According to HSE06, a neutral O vacancy (site 2 of 4) in MgHfTi2O7 (space group C2) (33-atom cell) has an average outward breathing displacement of the defect's nearest neighbours of 0.017 Å and a largest host-atom relaxation distance of 0.156 Å.